amorphous SiO2 with 4.1×10¹⁴ OH/cm², reaction O-H* + Ru(EtCp)2 → O-Ru(EtCp)* + EtCpH (Ru(EtCp)2 = bis(ethylcyclopentadienyl)ruthenium) at a full inhibitor layer of trimethoxy(propyl)silane (bound by Si(nPr)(OMe)3 + H* → SiC5H13O2* + CH4O; 2.8 per nm²), 1.45 nm² surface unit cell by ωB97M-V//r²SCAN+rVV10 (remark: not checked against measurements; from a constrained structure, not a true saddle; one patch of a glass that a learned potential made; the slab has a lower form) => transition-state energy (relative to the separated reactants) 6.09 eV, activation barrier (from the adsorbed state) 6.82 eV
amorphous Al2O3 with 7.2×10¹⁴ OH/cm², reaction O-[C3H9Si]* + Mo(MeCp)(CO)2(NO) → O-Mo(CO)2(NO)* + [C3H9Si]MeCp (Mo(MeCp)(CO)2(NO) = dicarbonyl(methylcyclopentadienyl)(nitrosyl)molybdenum) at a full inhibitor layer of (dimethylamino)trimethylsilane (bound by SiMe3(NMe2) + H* → SiC3H9* + C2H7N; 2.7 per nm²), less one molecule per cell,, 1.11 nm² surface unit cell by optB88-vdW//r²SCAN+rVV10 (remark: not checked against measurements; one patch of a glass that a learned potential made; the slab has a lower form) => transition-state energy (relative to the separated reactants) 2.08 eV, activation barrier (from the adsorbed state) 3.11 eV, reaction energy (from the separated reactants to the adsorbed products) 1.12 eV, reaction energy (from the separated reactants to the separated products) 1.73 eV
clean W(110), reaction Hf(NMe2)4 → C8H23HfN4* + H* (by C-H scission; Hf(NMe2)4 = tetrakis(dimethylamido)hafnium) at a full inhibitor layer of methoxytrimethylsilane (bound by SiMe3(OMe) → SiC4H11O* + ½ H2; 2.7 per nm²), less one molecule per cell,, 1.48 nm² surface unit cell by rev-vdW-DF2//r²SCAN+rVV10 (remark: not checked against measurements) => transition-state energy (relative to the separated reactants) -0.22 eV, shift of the transition-state energy by the inhibitor (inhibited less uninhibited surface, each at its best site) 2.82 eV, reaction energy (from the separated reactants to the adsorbed products) -1.41 eV
amorphous HfO2 with 6.7 OH per nm², reaction O-[C3H9Si]* + Hf(NMe2)4 → O-Hf(NMe2)3* + [C3H9Si]NMe2 (Hf(NMe2)4 = tetrakis(dimethylamido)hafnium) at a full inhibitor layer of methoxytrimethylsilane (bound by SiMe3(OMe) + H* → SiC3H9* + CH4O; 2.5 per nm²), less one molecule per cell,, 1.19 nm² cell by r²SCAN+rVV10 (remark: not checked against measurements; one patch of a glass that a learned potential made) => transition-state energy (relative to the separated reactants) 0.28 eV, activation barrier (from the adsorbed state) 1.29 eV, reaction energy (from the separated reactants to the adsorbed products) -0.84 eV, reaction energy (from the separated reactants to the separated products) -0.65 eV
amorphous Si3N4 film surface with NH2 and NH site densities of 4.3 and 4.3 nm⁻², respectively, reaction Ru(tmm)(CO)3 → Ru(tmm)(CO)2* + CO (Ru(tmm)(CO)3 = tricarbonyl(trimethylenemethane)ruthenium) at a full inhibitor layer of butylamine (bound by BuNH2 → C4H11N*; 1.7 per nm²), 1.16 nm² surface unit cell by optB88-vdW//r²SCAN+rVV10 (remark: not checked against measurements; an unconfirmed saddle; its edge-sharing tetrahedra may be unusually reactive; one patch of a glass that a learned potential made; the reference layer relaxed to a lower form; the slab has a lower form) => transition-state energy (relative to the separated reactants) 0.85 eV, activation barrier (from the adsorbed state) 1.82 eV, shift of the transition-state energy by the inhibitor (inhibited less uninhibited surface, each at its best site) 0.14 eV
clean Ru(0001), reaction Ti(NMe2)4 → Ti(NMe2)3* + NMe2* (Ti(NMe2)4 = tetrakis(dimethylamido)titanium) at a full inhibitor layer of (dimethylamino)trimethylsilane (bound by SiMe3(NMe2) → SiC5H14N* + ½ H2; 1.9 per nm²), 1.57 nm² surface unit cell by r²SCAN+rVV10 (remark: not checked against measurements; the inhibitors move aside, over an unknown barrier; the top may be a constrained point on the way into the layer) => transition-state energy (relative to the separated reactants) 0.42 eV, shift of the transition-state energy by the inhibitor (inhibited less uninhibited surface, each at its best site) 3.41 eV
clean TiN(100) surface, reaction [C4H9S]* + Hf(NMe2)4 → NMe2* + [C4H9S]Hf(NMe2)3 (Hf(NMe2)4 = tetrakis(dimethylamido)hafnium) at a full inhibitor layer of butanethiol (bound by BuSH → C4H9S* + ½ H2; 5.6 per nm²), 1.78 nm² surface unit cell by r²SCAN+rVV10 (remark: not checked against measurements; from a constrained structure, not a true saddle; the reference layer relaxed to a lower form) => transition-state energy (relative to the separated reactants) 6.10 eV